DFT results

[hybrid DFT (HSE06)] YZr3 (P6_3/mmc): computed band gap = 0.00 eV
[B3PW91] LiSr2AuO4 (P4/mmm): computed band gap = 3.23 eV